Formula; Case; Theory; Remark; kB T² d ln k/dT for the reaction from the adsorbed state at 250 °C [eV]; log10 k_fwd (k_fwd in s⁻¹, adsorbed reactant) at 250 °C; log10 of the reaction probability per impingement at T = 250 °C
(101)-oriented α-cristobalite SiO2 capped with 4.9 NH2 per nm² of surface; reaction N-H* + MoCl5 → N-MoCl4* + HCl, 10 Pa gas pressure, 1.63 nm² cell; transition-state theory on optB88-vdW//r2SCAN+rVV10; "r2SCAN+rVV10 missed its lab check on sticking probabilities; the slab has a lower form; the surface is metastable, as it has a lower form"; 0.48; 7.7; 0.0